Simulation summary

| Formula | Symmetry | Functional | Result |
|---|---|---|---|
| TiTeS | No. 11 | r2SCAN+rVV10 | electrons per atom (filled shells, Ti 3d) 2.7; band centre from the Fermi level (filled shells, Ti 3d) -2.97 eV; electrons per atom (filled shells, Te 5s) 1.8; band centre from the Fermi level (filled shells, Te 5s) -11.02 eV; electrons per atom (filled shells, Te 5p) 4.3; band centre from the Fermi level (filled shells, Te 5p) -2.51 eV |
| RbPdAlF$_{6}$ | No. 62 | r²SCAN | electrons per atom (filled shells, F 2p) 5.7; band centre from the valence band top (filled shells, F 2p) -4.21 eV |
| C$_{6}$H$_{15}$AgF$_{6}$N$_{3}$P | No. 2 | r2SCAN+rVV10 | electrons per atom (filled shells, Ag 4d) 9.9; band centre from the valence band top (filled shells, Ag 4d) -2.07 eV; electrons per atom (filled shells, C 2p) 2.9; band centre from the valence band top (filled shells, C 2p) -5.50 eV; electrons per atom (filled shells, P 3p) 0.8; band centre from the valence band top (filled shells, P 3p) -9.35 eV |
| Li4PbTiO6 | C2 | r²SCAN | electrons per atom (filled shells, Pb 6s) 0.9; band centre from the valence band top (filled shells, Pb 6s) -6.82 eV; electrons per atom (filled shells, Pb 6p) 0.9; band centre from the valence band top (filled shells, Pb 6p) -3.43 eV; electrons per atom (filled shells, Ti 3d) 1.9; band centre from the valence band top (filled shells, Ti 3d) -2.78 eV |
| VGe$_{2}$ | No. 70 | r²SCAN | electrons per atom (filled shells, V 3d) 4.1; band centre from the Fermi level (filled shells, V 3d) -1.84 eV; electrons per atom (filled shells, Ge 4s) 1.5; band centre from the Fermi level (filled shells, Ge 4s) -8.32 eV; electrons per atom (filled shells, Ge 4p) 2.6; band centre from the Fermi level (filled shells, Ge 4p) -3.45 eV |
| V(PO$_{4}$)Cl | No. 15 | r2SCAN+U | electrons per atom (filled shells, V 3d) 3.0; band centre from the valence band top (filled shells, V 3d) -3.18 eV; electrons per atom (filled shells, P 3p) 1.0; band centre from the valence band top (filled shells, P 3p) -5.94 eV; electrons per atom (filled shells, O 2p) 5.0; band centre from the valence band top (filled shells, O 2p) -3.72 eV |
| tetragonal CsN$_{3}$ | - | r²SCAN | electrons per atom (filled shells, Cs 5p) 6.0; band centre from the valence band top (filled shells, Cs 5p) -7.12 eV; electrons per atom (filled shells, N 2p) 3.3; band centre from the valence band top (filled shells, N 2p) -3.80 eV |
| BaNi$_{4}$Ga$_{6}$ | No. 187 | r²SCAN | electrons per atom (filled shells, Ba 5p) 5.9; band centre from the Fermi level (filled shells, Ba 5p) -13.01 eV; electrons per atom (filled shells, Ni 3d) 8.9; band centre from the Fermi level (filled shells, Ni 3d) -1.87 eV; electrons per atom (filled shells, Ga 4s) 1.2; band centre from the Fermi level (filled shells, Ga 4s) -6.31 eV |